LiVSe2 in R3m, No. 160, iron-for-vanadium substitution (Fe_V), 1 in every 7 substituted by MS-B86bl → net spin moment of the cell 15 μB, largest spin moment on one atom 3.383 μB
CaP2O4H4 in C2/c, No. 15, fluorine-for-oxygen substitution (F_O) (2-fold site), 1 in every 16 substituted by r²SCAN+D3(BJ) → net spin moment of the cell 1 μB, largest spin moment on one atom 0.103 μB
MnSe (manganese selenide) in P4/nmm, No. 129, bismuth-for-selenium substitution (Bi_Se), 1 in every 16 substituted by DFT-HSE06 (remark: doubtful) → net spin moment of the cell 0.000 μB, largest spin moment on one atom 4.349 μB
Ba4MnTaO8 in Cmmm, No. 65, neutral vacant barium site (Va_Ba) (site 1 of 2), 28 atoms per supercell by DFT-PBEsol (remark: doubtful: the cell isn't fully relaxed) → net spin moment of the cell 6.001 μB, largest spin moment on one atom 2.618 μB
MgZrNb2O8 in P2, V substituting for Zr, 1 in 4 by r²SCAN+rVV10 → net spin moment of the cell 1 μB, largest spin moment on one atom 0.839 μB
ScBi2S4Br in C2/m, No. 12, neutral vacant bismuth site (Va_Bi), 48 atoms per supercell by PBEsol+SOC → net spin moment of the cell 1.002 μB, largest orbital moment on one atom, in size 0.003 μB
Cr2HfZrN4 in R3m, No. 160, nickel-for-chromium substitution (Ni_Cr) (site 1 of 2), 1 in every 8 substituted by DFT-HSE06 → net spin moment of the cell 20.82 μB, largest spin moment on one atom 2.608 μB
CaWO4 in I41/a, Fe substituting for W, 25% Fe by PBEsol+SOC → net spin moment of the cell 1.999 μB, largest spin moment on one atom 1.235 μB, largest orbital moment on one atom, in size 0.022 μB
β-zinc diphosphide in P21/c, #14, B at the Zn position (site 1 of 2), substituted fraction x = 1/8 by DFT (LDA) (remark: doubtful) → net spin moment of the cell 0.000 μB, largest spin moment on one atom 0.000 μB
Rb3ZnH5 in I4/mcm, Sb substituting for Zn, 1 in 4 by DFT-PBEsol → net spin moment of the cell 1 μB, largest spin moment on one atom 0.200 μB
ScCu2InO4 in C2/m, No. 12, nickel-for-copper substitution (Ni_Cu) (site 2 of 3), 1 in every 8 substituted by r²SCAN+rVV10 → net spin moment of the cell 1 μB, largest spin moment on one atom 0.963 μB
Ba2LaRuO6 in R-3, W substituting for Ru, 1 in 4 by r²SCAN+rVV10 (remark: not the ground state) → net spin moment of the cell 8 μB, largest spin moment on one atom 1.644 μB